Calculated properties

formula; system; method; remark; result
ion-pair production in the gas phase (e + C2F5COF → CF3⁺ + CF2CFO⁻ + e); parent molecule: pentafluoropropionyl fluoride; ωB97M-V//ωB97X-D3(BJ); not checked against measurements; thermochemical onset at 0 K 10.49 eV
reaction AlH(CF3)(g) + e⁻ → Al(CF3)(g) + H⁻(g); -; PBE0-D3(BJ)//ωB97X-D3(BJ); not checked against measurements; thermochemical onset at 0 K 1.34 eV
zincite (zinc(II) oxide); Cu–H defect pair (Cu_Zn–H_i), charge +1, spin 1/2, about Cs symmetry, nucleus: Cu with 3 O at 1.84 to 1.90 Å and 1 H at 1.99 Å, part of the defect and with the most spin; hybrid DFT (HSE06); "not checked against measurements; rough, as it's sensitive to the k-mesh"; "copper-63 quadrupolar coupling constant 31.9 MHz; ηQ 0.87"
clean W(110) surface; "MoF6 adsorbed on a full inhibitor layer of aniline (bound by aniline → C6H6N* + ½ H2; 2.0 per nm²), 1.48 nm² supercell"; r2SCAN+rVV10; -; "shortest fluorine–tungsten distance, from the molecule to the surface 2.02 Å; height of the precursor's Mo relative to the undisturbed layer's topmost non-H atom 0.4 Å; net Bader charge on the adsorbed molecule -2.03 e"